crystal; space group; method; result
thallium plutonium chloride Tl₃PuCl₆; P2₁/c, No. 14; r2SCAN+rVV10; "Pu–Cl nearest-neighbor distance 2.71 Å; Tl–Cl nearest-neighbor distance 3.08 Å"
Y₂Au₂Ga₃ intermetallic; C2/m, No. 12; r²SCAN; "NN Ga–Ga separation 2.54 Å; Au–Ga nearest-neighbor distance 2.67 Å; Y–Au nearest-neighbor distance 3.05 Å"
C10H32CoN6O16S2; P-1; r2SCAN+U+rVV10; "H–O nearest-neighbor distance 0.98 Å; N–H nearest-neighbor distance 1.02 Å; H–C nearest-neighbor distance 1.08 Å; N–C nearest-neighbor distance 1.32 Å; O–S nearest-neighbor distance 1.48 Å; Co–O nearest-neighbor distance 2.07 Å"
SrCaLa; P4/nmm; r²SCAN; "NN La–La separation 3.72 Å; Ca–La nearest-neighbor distance 3.92 Å; NN Sr–Sr separation 3.98 Å"
zinc manganese chromium sulfide ZnMnCrS₄; Imma, No. 74; r²SCAN; "Zn–S nearest-neighbor distance 2.33 Å; Cr–S nearest-neighbor distance 2.41 Å; Mn–S nearest-neighbor distance 2.43 Å"
CaLaPtAu intermetallic; Amm2, No. 38; r²SCAN; "Pt–Au nearest-neighbor distance 2.96 Å; La–Pt nearest-neighbor distance 3.04 Å; Ca–Au nearest-neighbor distance 3.06 Å"
potassium neptunium oxide KNp₄O₁₂; C2/m, No. 12; r2SCAN+U; "Np–O nearest-neighbor distance 1.87 Å; K–O nearest-neighbor distance 2.89 Å"
Ag5SeO6; C2/m; r²SCAN; "Se–O nearest-neighbor distance 1.80 Å; Ag–O nearest-neighbor distance 2.24 Å"
Ag₉Zn₂Al intermetallic; P4/mmm, No. 123; r²SCAN; "NN Ag–Ag separation 2.85 Å; Ag–Al nearest-neighbor distance 2.86 Å; Ag–Zn nearest-neighbor distance 2.86 Å"
aluminum iodide AlI₄; P1̄, No. 2; r2SCAN+rVV10; "Al–I nearest-neighbor distance 2.47 Å; NN I–I separation 2.74 Å"
Sr₂InAl₇ intermetallic; P4̄m2, No. 115; r²SCAN; "NN Al–Al separation 2.60 Å; In–Al nearest-neighbor distance 2.75 Å; Sr–Al nearest-neighbor distance 3.45 Å"
BaRhPd₂In₄ intermetallic; R3̄m, No. 166; r²SCAN; "Pd–In nearest-neighbor distance 2.77 Å; Rh–In nearest-neighbor distance 2.79 Å; Ba–In nearest-neighbor distance 3.55 Å"
nickel zinc antimonide Ni₉ZnSb₂; P4/mmm, No. 123; r²SCAN; "NN Ni–Ni separation 2.49 Å; Ni–Zn nearest-neighbor distance 2.49 Å; Ni–Sb nearest-neighbor distance 2.58 Å"
barium gold antimonide Ba₃Au₄Sb₂; C2/m, No. 12; r2SCAN+rVV10; "Au–Sb nearest-neighbor distance 2.74 Å; NN Au–Au separation 2.76 Å; Ba–Sb nearest-neighbor distance 3.52 Å; Ba–Au nearest-neighbor distance 3.53 Å"
Mg₅RhIn₂ intermetallic; I4/mmm, No. 139; r²SCAN; "NN Mg–Mg separation 2.86 Å; Mg–Rh nearest-neighbor distance 2.86 Å; NN In–In separation 3.12 Å"
CsZnBe2F8; R-3; r²SCAN; "Be–F nearest-neighbor distance 1.52 Å; Zn–F nearest-neighbor distance 1.96 Å; Cs–F nearest-neighbor distance 3.01 Å"
Rb₂UI₄Br₂; C2/m, No. 12; r2SCAN+U; "U–Br nearest-neighbor distance 2.74 Å; U–I nearest-neighbor distance 3.04 Å; Rb–Br nearest-neighbor distance 3.56 Å"
SrLaZn2; P4/mmm; r²SCAN; "La–Zn nearest-neighbor distance 3.21 Å; Sr–Zn nearest-neighbor distance 3.42 Å"
FeRh₆Cu intermetallic; P4/mmm, No. 123; r²SCAN; "Fe–Rh nearest-neighbor distance 2.66 Å; NN Rh–Rh separation 2.66 Å; Rh–Cu nearest-neighbor distance 2.67 Å"
hafnium zirconium palladium arsenide HfZr₂Pd₄As₄; Pm, No. 6; r²SCAN; "Pd–As nearest-neighbor distance 2.48 Å; Hf–As nearest-neighbor distance 2.63 Å; Zr–As nearest-neighbor distance 2.76 Å"
SrPt2Au4; I4/mmm; r²SCAN; "NN Pt–Pt separation 2.74 Å; NN Au–Au separation 2.78 Å; Sr–Au nearest-neighbor distance 2.98 Å"
C₁₁H₁₆O₃; C222₁, No. 20; r2SCAN+rVV10; "C–H nearest-neighbor distance 1.09 Å; C–O nearest-neighbor distance 1.21 Å"
Ca₂MgGa₃Al₄ intermetallic; P4̄m2, No. 115; r²SCAN; "Ga–Al nearest-neighbor distance 2.49 Å; Mg–Al nearest-neighbor distance 2.69 Å; Ca–Ga nearest-neighbor distance 3.26 Å"
cesium rubidium chromium chloride CsRb₂CrCl₈; P2/m, No. 10; r2SCAN+U+rVV10; "Cr–Cl nearest-neighbor distance 2.32 Å; NN Cl–Cl separation 2.59 Å; Rb–Cl nearest-neighbor distance 3.19 Å; Cs–Cl nearest-neighbor distance 3.67 Å"
C₁₇H₁₆N₂O₄; P1̄, No. 2; r2SCAN+rVV10; "H–N nearest-neighbor distance 1.03 Å; C–H nearest-neighbor distance 1.08 Å; C–O nearest-neighbor distance 1.22 Å; NN C–C separation 1.35 Å; C–N nearest-neighbor distance 1.37 Å"
YPd₂AgGa₂ intermetallic; P3̄m1, No. 164; r²SCAN; "Pd–Ga nearest-neighbor distance 2.54 Å; Ag–Ga nearest-neighbor distance 2.87 Å; Y–Pd nearest-neighbor distance 3.14 Å"
magnesium gallium germanide Mg₈Ga₃Ge₂; Cmmm, No. 65; r²SCAN; "Mg–Ge nearest-neighbor distance 2.73 Å; Mg–Ga nearest-neighbor distance 2.81 Å"
Ba₂Au₆ZnSn intermetallic; C2/m, No. 12; r²SCAN; "Au–Zn nearest-neighbor distance 2.57 Å; Au–Sn nearest-neighbor distance 2.73 Å; Ba–Au nearest-neighbor distance 3.49 Å"
Co₄Ni₇Cu intermetallic; P3̄m1, No. 164; r²SCAN; "NN Co–Co separation 2.46 Å; Co–Ni nearest-neighbor distance 2.46 Å; NN Cu–Cu separation 2.46 Å; NN Ni–Ni separation 2.46 Å"
erbium iridium boride ErIr₃B₂; P6/mmm, No. 191; r²SCAN; "Ir–B nearest-neighbor distance 2.21 Å; NN Er–Er separation 3.12 Å"
thallium hafnium sulfide Tl₄HfS₄; P1̄, No. 2; r2SCAN+rVV10; "Hf–S nearest-neighbor distance 2.50 Å; Tl–S nearest-neighbor distance 2.84 Å"
PdPt4InGe; P4/mmm; r²SCAN; "Pt–Ge nearest-neighbor distance 2.51 Å; Pd–In nearest-neighbor distance 2.82 Å"